Computed values

| Compound | Symmetry | Case | Theory | Remark | Q (V_Al mechanism, equilibrium, Pt-rich, from the most stable site) [eV] | Activation energy for Al-vacancy-mediated diffusion at equilibrium under Al-rich conditions, referenced to the most stable site [eV] |
|---|---|---|---|---|---|---|
| PtAl2 (platinum dialuminide) | Fm-3m, cubic | nickel impurity atoms dissolved, chemical potentials bounded by the elemental phases or spontaneous vacancy formation, competing compounds not considered | PBEsol on r2SCAN geometries | the same calculation in r2SCAN missed its lab check | 2.11 | 6.08 |